Computed values

r²SCAN gives CuAl2-type iron digermanide (uniaxial [100] strain of +2%) a cell length c of 4.898 Å, a theoretical density of 7.627 g/cc, an average nearest-neighbour interatomic distance of 2.525 Å, a minimum distance from Fe to its nearest neighbors of 2.449 Å, a maximum first-shell Fe–neighbour separation r_max of 2.583 Å and an average transverse strain of -0.090 %. Experiment gives unstrained FeGe2 (Fe2B type, I4/mcm) a = 5.899, c = 4.991 Å. Experiment gives unstrained FeGe2 (tetragonal, I4/mcm) a density of 7.7 g/cm³.

OFR2 predicts that cubic Sc3InO (Pm-3m) (uniaxial [111] strain of +1%) has a volume per atom of 17.3 Å3/atom.

HSE06 gives monoclinic AgAu7CuSn2 (Cm) (uniaxial [100] strain of -1.5%) a density of electronic states g(E) within roughly 0.4 eV on either side of the Fermi level of 0.268 states/eV per atom, a ΔE vs. the undeformed cell of 0.312 meV atom⁻¹ and a uniaxial normal stress (compression negative) of -0.423 GPa.

PET-OMat-S (machine-learned potential) predicts that trigonal TiRuCo2Si5 (P3m1) (remark: without LO-TO splitting) has a highest phonon wavenumber at q = 0 (without LO–TO splitting) of 367 cm⁻¹.

HSE06 predicts that monoclinic CoNi2Pt3Al6 (Pm) has a volume per atom of 13.0 Å3/atom.

GFN1-xTB (tight binding) predicts that trigonal B4P3As (P3m1) (shear strain of +1.2% between the [11-20] and [1-100] directions) has a theoretical smallest valence-to-conduction band gap at the same k-point of 2.502 eV.

PET-OMat-S (machine-learned potential) gives RuNi7Si8 (Cm) an incompressibility of 169 GPa.

GGA-PBEsol predicts that triclinic Sc2IrNi2Pt (P1) has a density of electronic states g(E) within roughly 0.4 eV on either side of the Fermi level of 0.870 states/eV per atom and a total energy with respect to the C2/m-ordered phase of 19.64 meV atom⁻¹.

r²SCAN gives rhombohedral Nb2RuCo3 (R-3m) ((0001) plane strained biaxially by +3%, remaining dimensions unchanged) a theoretical band-gap energy of 0.00 eV.

GGA-PBEsol gives cubic Co3Ge (Fm-3m) a net magnetization of 0.94 μB/atom.

r²SCAN gives rhombohedral IrPtNi2Al4 (R-3m) a density of electronic states g(E) within roughly 0.2 eV on either side of the Fermi level of 0.391 states/eV per atom, a G_Hill of 60.92 GPa, a Young's modulus (Voigt–Reuss–Hill average) of 165.8 GPa, a single-crystal elastic constant C11 of 324.3 GPa, a single-crystal elastic constant C12 of 153.1 GPa and a single-crystal elastic constant C13 of 121.4 GPa.

BEEF-vdW predicts that monoclinic Li4Nb4SO7 (Cm) (+2.25% isotropic strain within the (001) plane) (remark: doubtful) has a CBM effective mass of 1.34 m_0.